Simulation summary

Within HSE06 hybrid DFT, a neutral Cu-on-V antisite (site 3 of 5) in V12CuGe3 [Pmmm] (32-atom cell, from the pure elements) (remark: doubtful: it includes the strain energy of another functional's geometry) is found to have a formation energy of 0.62 eV.
A neutral Zr monovacancy (V_Zr) (site 1 of 2) in Zr₂O [P312] (in the zirconium-rich limit, using a cell of 36 atoms) was studied in r2SCAN meta-GGA, where its formation energy equals 2.48 eV.